Computed values

According to HSE06 hybrid DFT, orthorhombic FeSO$_4$(100) (Pmn2$_1$) (film thickness 8.9 Å) (remark: not the ground state) has a calculated band gap of 4.01 eV.

According to BEEF-vdW, rhombohedral Mo$_3$N$_2$(10$\bar{1}$1) (R$\bar{3}$c) (film thickness 8.3 Å) has a calculated band gap of 0.00 eV.

According to HISS, tetragonal CaNiO (P4$_2$/mmc) has a calculated band gap of 0.00 eV.

At the DFT (PBEsol) level, Ti2CuAu3 (P4mm) shows a calculated band gap of 0.00 eV.

At the HSE06 hybrid DFT level, hexagonal Rb$_2$NaP(10$\bar{1}$0) (P6$_3$/mmc) (film thickness 13.7 Å) shows a calculated band gap of 0.18 eV.

According to HSE06 hybrid DFT, the (10-10) surface of CaY2Ag6 (P6/mmm) (14.0 Å film) has a calculated band gap of 0.00 eV.

At the HSE12 level, tetragonal SrMg$_6$AlIn (P4mm) shows a calculated band gap of 0.00 eV.

At the BEEF-vdW level, cubic Ca$_2$Rh$_6$B(111) (Fm$\bar{3}$m) (film thickness 9.3 Å) shows a calculated band gap of 0.00 eV.